Computed values

[PET-MAD-S 1.6 (machine-learned potential)] Li4CdP2 (R-3m), (11-20) surface, 8.7 Å film: surface energy per unit area = 0.56 J/m^2
[GGA-PBEsol] Co2NiSi6 (No. 164), (10-10)-oriented surface, film thickness 13.0 Å: surface energy per unit area = 2.13 J/m^2
[PET-OMat-S (machine-learned potential)] BaCa2S3 (No. 164), (11-20)-oriented surface, film thickness 8.3 Å: surface energy per unit area = 0.68 J/m^2
[GGA-PBEsol] Al5P3As2 (No. 160), (11-20)-oriented surface, film thickness 7.9 Å: surface energy per unit area = 0.88 J/m^2
[PET-OMat-S (machine-learned potential)] WMo2CrN4 (No. 164), (11-20)-oriented surface, film thickness 7.0 Å: surface energy per unit area = 2.04 J/m^2
[r²SCAN] FeSe (No. 194), (11-20)-oriented surface, film thickness 5.6 Å (remark: doubtful: it includes the strain energy of another functional's geometry): surface energy per unit area = 0.79 J/m^2
[MACE-MPA-0 (machine-learned potential)] CoB (No. 62), (001)-oriented surface, film thickness 5.9 Å: surface energy per unit area = 2.54 J/m^2
[DFT-LDA] L12 MnPt3, (111)-oriented surface, film thickness 8.9 Å: surface energy per unit area = 2.18 J/m^2
[MACE-MPA-0 (machine-learned potential)] PbMgSSe (No. 160), (11-20)-oriented surface, film thickness 6.0 Å: surface energy per unit area = 0.42 J/m^2
[GGA-PBE] SrMg2N2 (No. 164), (11-20)-oriented surface, film thickness 5.5 Å: surface energy per unit area = 1.39 J/m^2
[GGA-PBE] L10 FePt (No. 123), (101)-oriented surface, film thickness 8.7 Å (remark: doubtful: it includes the strain energy of another functional's geometry): surface energy per unit area = 1.94 J/m^2
[r²SCAN] TiW (No. 11), (001)-oriented surface, film thickness 10.3 Å: surface energy per unit area = 2.49 J/m^2
[GGA-PBEsol] Ni2AlAs (Pmc21), (010) surface, 16.7 Å film: surface energy per unit area = 1.31 J/m^2
[LDA (VWN)] Cu (No. 225), (111)-oriented surface, film thickness 4.1 Å (remark: doubtful: it includes the strain energy of another functional's geometry): surface energy per unit area = 1.80 J/m^2; vs experiment: Cu (Fm-3m): mean surface energy 1.65 J/m² (solid-vapor)
[GGA-PBE] LiNiO2 (I41/amd), (001) surface, 4.2 Å film: surface energy per unit area = 1.16 J/m^2
[GGA-PBEsol] TiCrO4 (No. 31), (100)-oriented surface, film thickness 5.8 Å: surface energy per unit area = 1.06 J/m^2
[DFT-LDA] ScB2N3 (No. 12), (100)-oriented surface, film thickness 10.6 Å (remark: doubtful: it includes the strain energy of another functional's geometry): surface energy per unit area = 0.52 J/m^2
[GGA-PBEsol] Y2Sc3N5 (No. 139), (110)-oriented surface, film thickness 7.0 Å: surface energy per unit area = 1.11 J/m^2
[GGA-PBE] WMoN2 (No. 107), (110)-oriented surface, film thickness 8.0 Å: surface energy per unit area = 1.75 J/m^2
[MACE-MPA-0 (machine-learned potential)] AgCuAl2 (P4mm), (110) surface, 4.0 Å film: surface energy per unit area = 0.93 J/m^2
[GGA-PBE] L10 NiZn (No. 123), (110)-oriented surface, film thickness 9.6 Å: surface energy per unit area = 1.57 J/m^2
[PET-OMAD-S (machine-learned potential)] Pb2SSe (No. 12), (010)-oriented surface, film thickness 4.2 Å: surface energy per unit area = 0.26 J/m^2
[MACE-MPA-0 (machine-learned potential)] PtNiGe2 (Pmc21), (010) surface, 6.0 Å film: surface energy per unit area = 1.33 J/m^2
[vdW-DF-C09] vacancy-ordered double perovskite Cs2WCl6 (Fm-3m), (110) surface, 3.6 Å film (remark: doubtful: it includes the strain energy of another functional's geometry): surface energy per unit area = 0.30 J/m^2
[GGA-PBEsol] wurtzite AlN, (10-10)-oriented surface, film thickness 13.5 Å: surface energy per unit area = 2.33 J/m^2
[GGA-PBE] bcc Fe, (110)-oriented surface, film thickness 9.9 Å (remark: doubtful: it includes the strain energy of another functional's geometry): surface energy per unit area = 2.48 J/m^2; vs experiment: Fe (bcc, Im-3m): mean surface energy 2.1 J/m²
[GGA-PBEsol] MgHg2Zn3O6 (No. 5), (100)-oriented surface, film thickness 5.1 Å: surface energy per unit area = 0.61 J/m^2
[SevenNet-0 (machine-learned potential)] Ga4AsSb3 (No. 8), (010)-oriented surface, film thickness 8.5 Å: surface energy per unit area = 0.38 J/m^2
[Stillinger-Weber (force field)] wurtzite CdS, (11-20)-oriented surface, film thickness 8.2 Å: surface energy per unit area = 0.92 J/m^2
[PET-OMAD-S (machine-learned potential)] TiSi (Cmmm), (010) surface, 10.3 Å film: surface energy per unit area = 1.27 J/m^2
[PET-OMAD-S (machine-learned potential)] AlBN2 (No. 156), (11-20)-oriented surface, film thickness 10.0 Å: surface energy per unit area = 0.94 J/m^2
[WC] moganite (SiO2) (C2/c), (001) surface, 3.4 Å film (remark: doubtful: it includes the strain energy of another functional's geometry): surface energy per unit area = 0.94 J/m^2; vs experiment: SiO2 (amorphous): mean surface energy 0.259 J/m² (296 K, surface in air, HF solution calorimetry)